First-principles data

When Pb4SnSeTe4 [I4mm, no. 107] is calculated with DFT-PBEsol, the lowest optical phonon frequency at Γ (imaginary shown as negative) is -27.05 cm^-1.

We ran DFT-r2SCAN on Co12CuPd3 [P-6m2] and found that its electronic density of states near the Fermi level (within about 0.4 eV) is 0.780 states/eV per atom, its spin polarisation near the Fermi level is -66.15 %, its maximum atom-resolved spin moment is 1.921 μ_B and its ΔH_mix relative to Co3Cu (P-6m2) and Co3Pd (P-6m2) is -6.721 meV/atom.

When the (10-11) surface of Ca4S3 [R-3m] (10.2 Å film) is calculated with DFT (LDA) (remark: doubtful: it includes the strain energy of another functional's geometry), the specific surface energy is 1.10 J m-2.

When a neutral missing N atom (v_N) (next to 3 Mo and 3 W) in TaW4MoN6 [P-6m2, no. 187] (48-atom cell) is calculated with DFT-PBEsol, the electronic density of states near the Fermi level (within about 0.4 eV) is 0.426 states/eV per atom.

When a neutral Rb interstitial in Rb3PtH5 [P4/mbm] (36-atom cell, from the pure elements) is calculated with vdW-DF-cx (remark: doubtful: it includes the strain energy of another functional's geometry), the defect formation energy is 1.46 eV.

We ran PET-OMAD-S (machine-learned potential) on Ca2Pd6Ga [C2/m, no. 12] and found that its atomic volume is 17.6 Å³ per atom.

We ran r²SCAN+SOC on a neutral missing Hf atom (v_Hf) in HfZrW2C4 [C2/m, no. 12] (32-atom cell, from the pure elements) (remark: doubtful: it includes the strain energy of another functional's geometry) and found that its defect formation energy is 4.24 eV.

When a Lu2ZrO5(001) slab [Cmcm, no. 63] (10.7 Å film) is calculated with DFT-HSE06, the ionization potential (IP) is 5.55 eV.

When a Cu dopant on a Co site (Cu_Co) (next to 12 Co) in Co21B6Ge2 [Fm-3m, no. 225] (1 in 21) is calculated with DFT-PBEsol, the electronic density of states near the Fermi level (within about 0.4 eV) is 1.032 states/eV per atom, the spin polarisation near the Fermi level is -37.45 %, the total spin magnetic moment of the cell is 17.43 μ_B and the maximum atom-resolved spin moment is 1.175 μ_B.

When an Au dopant on a Nb site (Au_Nb) in niobium tetratelluride (NbTe4) [C2/c, no. 15] (1 in 6) is calculated with DFT-r2SCAN (remark: doubtful: it includes the strain energy of another functional's geometry), the ΔE_sub is 2.87 eV.

We ran DSH on cesium hexafluorotitanate (Cs2TiF6) [Fm-3m, no. 225] and found that its computed largest energy gap near the Fermi level is 11.79 eV and its computed gap between the highest occupied and lowest unoccupied levels is 11.79 eV.

We ran r²SCAN+rVV10 on PbBi2TeSe3 [P2/m, no. 10] and found that its mass density is 7.663 g cm⁻³, its average nearest-neighbor distance ⟨d_NN⟩ is 2.965 Å, its lattice parameter a is 7.362 Å, its lattice constant b is 4.259 Å, its cell parameter along the c axis is 13.94 Å and its β (conventional cell) is 101.0 °.